Calculated properties

* Bi5SbSeTe8, sheet, +1% biaxial strain in its plane: r²SCAN electron affinity 4.63 eV
* BiSbTe₃, sheet: GGA-PBE electron affinity 4.46 eV
* platinum diselenide, sheet, uniaxial strain of -1.2% in the sheet plane, transverse to the shortest primitive vector: GGA-PBE (remark: doubtful: the k-points may have missed a band edge, or a crossing of bands) electron affinity 4.35 eV
* NbSeSBr2, sheet: PBE0@PBE electron affinity 2.88 eV
* SnSe2, sheet: r²SCAN electron affinity 5.31 eV
* InSbSeTe₂, sheet: GGA-PBE electron affinity 4.88 eV
* W2S3Se, sheet: LDA (remark: doubtful) electron affinity 4.11 eV
* MoWSe₄, sheet, isotropic in-plane strain of +1%: PBE+SOC electron affinity 3.96 eV
* MoWS₄, sheet, keeping the WMoSe₄ lattice: HSE06@PBE electron affinity 4.41 eV
* MoTeSe, sheet: GGA-PBE (remark: doubtful) electron affinity 4.71 eV
* bismuth sulfide, sheet: HSE06@PBE electron affinity 5.06 eV
* ZnCd₂Cl₆, sheet, isotropic in-plane strain of +1.2%: WC electron affinity 3.80 eV
* CaH₂O₂, sheet, isotropic in-plane strain of +3%: GGA-PBEsol electron affinity 0.40 eV
* SnBiSbTe4, sheet: PBE+D3(BJ) electron affinity 4.18 eV
* HZO, sheet, uniaxial strain of +2% in the sheet plane, transverse to the shortest primitive vector: GGA-PBE electron affinity 3.30 eV
* GaIn₃Se₃S, sheet, isotropic in-plane strain of -0.75%: GGA-PBEsol (remark: doubtful) electron affinity 4.36 eV